Simulation summary

1. CdInAlO₄ (space group No. 160), (112̄0)-oriented surface, 8.4 Å thick film: GGA-PBE surface energy 0.76 J/m2
2. D0a NbNi₃, (100)-oriented surface, 8.4 Å thick film: optB86b-vdW (remark: doubtful: it includes the strain energy of another functional's geometry) surface energy 2.51 J/m2
3. TaVO₅ (space group No. 11), (010)-oriented surface, 5.6 Å thick film: GGA-PBEsol surface energy 0.56 J/m2
4. delta-titanium mononitride, (001)-oriented surface, 8.4 Å thick film: MEAM (force field) surface energy 1.77 J/m2
5. CuInSe2 (space group P3m1), (11-20) surface, 4.1 Å film: PET-MAD-S 1.6 (machine-learned potential) surface energy 0.31 J/m2
6. B1 calcium telluride, (110)-oriented surface, 11.1 Å thick film: GGA-PBEsol surface energy 0.70 J/m2
7. L12 Ni₃Fe, (111)-oriented surface, 4.0 Å thick film: vdW-DF-C09 (remark: doubtful: it includes the strain energy of another functional's geometry) surface energy 2.82 J/m2
8. cubic germanium monotelluride (space group No. 225), (100)-oriented surface, 18.0 Å thick film: LDA (remark: doubtful: it includes the strain energy of another functional's geometry) surface energy 0.27 J/m2
9. RhAl3 (space group P-6m2), (11-20) surface, 7.3 Å film: GGA-PBEsol surface energy 1.60 J/m2
10. rutile iridium dioxide, (001)-oriented surface, 7.9 Å thick film: WC (remark: doubtful: it includes the strain energy of another functional's geometry) surface energy 2.83 J/m2
11. Ba₃Al₂Si₂ (space group No. 71), (010)-oriented surface, 5.0 Å thick film: GGA-PBE (remark: doubtful: it includes the strain energy of another functional's geometry) surface energy 0.73 J/m2
12. Pb3Si5 (space group R3m), (11-20) surface, 8.6 Å film: GGA-PBE surface energy 0.46 J/m2